First-principles data

We ran DFT-r2SCAN on orthorhombic Al2Si (space group Imma, No. 74) and found that its ΔEf is 0.1 eV per atom.
When Mn7As3 (space group C2) is calculated with r2SCAN+rVV10, the net magnetic moment μ is 0.0 μB per atom.
We ran DFT-r2SCAN on monoclinic CuPd2F6 (space group P2_1/c, No. 14) and found that its ΔEf is -1.5 eV per atom.
When orthorhombic Ga(CO3)F (space group Pnnm, No. 58) is calculated with r2SCAN+rVV10, the net magnetic moment μ is 0.0 μB per atom.
When tetragonal MgTaN2 (space group I4_1/amd, No. 141) is calculated with DFT-r2SCAN, the net magnetic moment μ is 0.0 μB per atom.
When monoclinic Ca2Gd2O5 (space group C2/m, No. 12) is calculated with DFT-r2SCAN, the ρ is 6.00 g/cm^3, the signed distance to the hull of all other phases (positive above) is 62 meV per atom and the cohesion energy is 6.37 eV per atom.
We ran a learned potential, on a structure that the potential relaxed and DFT didn't on FeInWO6 (space group P312) and found that its MLIP-relaxed volume (no DFT relaxation) is 11.34 A^3/atom, its MLFF formation energy E_form of the MLFF-optimised structure without DFT re-optimisation is -1.974 eV per atom and its MLIP energy above competing phases (MLIP-relaxed structure, no DFT relaxation) is 32 meV per atom.
When monoclinic ZnIn2SiN4 (space group Pc, No. 7) is calculated with DFT-r2SCAN, the computed bandgap is 0.9 eV.
We ran DFT-r2SCAN on Pt2Al3Si (space group Pn-3m) and found that its ρ is 8.29 g/cm^3, its signed distance to the hull of all other phases (positive above) is 8 meV per atom, its cohesion energy is 5.36 eV per atom and its DOS at EF is 0.31 per eV per atom.
When orthorhombic ZnSn3Sb2 (space group Pmma, No. 51) is calculated with r2SCAN+rVV10, the bulk modulus B0 is 48 GPa.
We ran DFT-r2SCAN on tetragonal La2CoZn4 (space group P4/nmm, No. 129) and found that its bulk modulus B0 is 70 GPa.
When AgZn2FeTe4 (space group I-42m) is calculated with r2SCAN+rVV10, the volume per atom is 29 A^3/atom.
When hexagonal Sc3Rh3P2S (space group P-62m, No. 189) is calculated with DFT-r2SCAN, the net magnetic moment μ is 0.0 μB per atom.
When monoclinic Ga3SbAs2 (space group Cc, No. 9) is calculated with r2SCAN+rVV10, the ΔEf is -0.3 eV per atom.
When tetragonal Ca2GaNbN4 (space group I-4, No. 82) is calculated with DFT-HSE06, the computed bandgap is 4.1 eV.
When CaRu2Se5 (space group Pc) is calculated with DFT-r2SCAN, the ΔEf is -0.8 eV per atom.